Ti6Al2O [Fm-3m, #225]; DFT-r2SCAN; v_L (polycrystal): 7.225 km s⁻¹; v_t (polycrystal): 3.844 km s⁻¹; Debye temperature (elastic): 518.0 K
Ba2SrIn3Ge3H3 [R3, #146], on the lattice of Ba2SrIn3Sn3H3; HSE12; reflectance at 589 nm: 45.02 %; n at 589 nm: 4.622; 589 nm extinction coefficient: 1.421; n at 193 nm: 0.819; 193 nm extinction coefficient: 1.748
Ga4AlAsP4 [Imm2, #44], +2.25% shear strain between [100] and [010]; DFT-HSE06; calculated E_g: 2.06 eV
Ag4Zn2SiGeSe4Te4 [C2, #5]; DFT-HSE06; calculated direct gap E_g,dir: 1.374 eV; harmonic mean of the directional hole effective masses: 0.280 m_0